First-principles data

With GGA-PBEsol, we obtain for NiF3 [Pm-3m] a density of electronic states g(E) within roughly 0.2 eV on either side of the Fermi level of 1.141 states/eV per atom, a ⟨v<sub>F</sub>⟩ of 1.986 10⁵ m/s, a VRH shear modulus G of 55.61 GPa, a Hill Young's modulus E<sub>H</sub> of 143.7 GPa, a C11 of 275.0 GPa and a C12 of 34.81 GPa.
With GGA-PBEsol, we obtain for Sc<sub>3</sub>SiS<sub>2</sub> [Immm] (+1% biaxial strain in the (001) plane, other dimensions held) a density of electronic states g(E) within roughly 0.2 eV on either side of the Fermi level of 0.314 states/eV per atom, a strain energy of 2.574 meV/atom and an average in-plane stress (tensile positive) of 2.240 GPa.
Calculations on SiC [P-4m2] with GGA-PBEsol yield a density of electronic states g(E) within roughly 0.2 eV on either side of the Fermi level of 0.244 states/eV per atom.
With GGA-PBEsol, we obtain for Y<sub>2</sub>Cr<sub>2</sub>C<sub>3</sub> [C2/m] (+1% biaxial strain in the (001) plane) a density of electronic states g(E) within roughly 0.2 eV on either side of the Fermi level of 0.664 states/eV per atom, a strain energy of 2.284 meV/atom and an average in-plane stress (tensile positive) of 2.691 GPa.
With AM05, we obtain for Bi2PS [R-3m] (on the lattice of Bi2AsS) (remark: doubtful) a density of electronic states g(E) within roughly 0.2 eV on either side of the Fermi level of 0.523 states/eV per atom.
Calculations on CrNi<sub>5</sub>Cu<sub>2</sub> [I4/mmm] with r²SCAN yield a density of electronic states g(E) within roughly 0.2 eV on either side of the Fermi level of 0.816 states/eV per atom, a near-E<sub>F</sub> spin polarization of -14.07 %, a VRH shear modulus G of 91.47 GPa, a Hill Young's modulus E<sub>H</sub> of 237.2 GPa, a C11 of 265.9 GPa and a C12 of 160.2 GPa.
With r²SCAN, we obtain for La3B2C2N2 [C2/m] (-0.5% biaxial strain in the (100) plane) a density of electronic states g(E) within roughly 0.2 eV on either side of the Fermi level of 0.221 states/eV per atom, a strain energy of 0.559 meV/atom and an average in-plane stress (tensile positive) of -0.973 GPa.
Calculations on NiCo<sub>4</sub> [I4/mmm] (on the lattice of NiCu4) with GGA-PBEsol yield a density of electronic states g(E) within roughly 0.2 eV on either side of the Fermi level of 1.190 states/eV per atom, a near-E<sub>F</sub> spin polarization of -73.81 % and a maximum site-projected spin moment of 1.693 Bohr magnetons.
With HSE, we obtain for ZrGa [Cmcm] a density of electronic states g(E) within roughly 0.2 eV on either side of the Fermi level of 0.445 states/eV per atom and a ⟨v<sub>F</sub>⟩ of 5.446 10⁵ m/s.
With revTPSS, we obtain for PtCo<sub>3</sub>Al<sub>4</sub> [P4/mmm] a density of electronic states g(E) within roughly 0.2 eV on either side of the Fermi level of 0.317 states/eV per atom.
Calculations on Ti2GaN [R-3m] with N12 yield a density of electronic states g(E) within roughly 0.2 eV on either side of the Fermi level of 0.462 states/eV per atom and a ⟨v<sub>F</sub>⟩ of 2.943 10⁵ m/s.
With r²SCAN, we obtain for In<sub>4</sub>N<sub>2</sub>PAs [P3m1] a density of electronic states g(E) within roughly 0.2 eV on either side of the Fermi level of 0.093 states/eV per atom.
Calculations on TiMo<sub>2</sub>Cu [P4mm] with PBEsol+SOC yield a density of electronic states g(E) within roughly 0.2 eV on either side of the Fermi level of 0.924 states/eV per atom and a ⟨v<sub>F</sub>⟩ of 2.458 10⁵ m/s.
Calculations on La<sub>4</sub>As<sub>2</sub>SbBi [P2/m] (+2.4% uniaxial strain along [100]) with TM yield a density of electronic states g(E) within roughly 0.2 eV on either side of the Fermi level of 0.132 states/eV per atom.
With GGA-PBEsol, we obtain for V<sub>3</sub>W<sub>2</sub> [C2/m] a density of electronic states g(E) within roughly 0.2 eV on either side of the Fermi level of 1.030 states/eV per atom, a VRH shear modulus G of 70.06 GPa, a Hill Young's modulus E<sub>H</sub> of 192.0 GPa, a Poisson's ratio (Voigt–Reuss–Hill average) of 0.370, a longitudinal sound velocity v<sub>l</sub> (polycrystalline) of 5.253 km/s and a transverse wave speed c<sub>T</sub> in a polycrystalline solid of 2.384 km/s.
Calculations on A15 V3Pt [Pm-3n] (at 3 GPa) with revTPSS yield a density of electronic states g(E) within roughly 0.2 eV on either side of the Fermi level of 1.420 states/eV per atom.